1. Li2Ba6Zn in Fmmm, #69: LDA formation energy per atom 0.0 eV/atom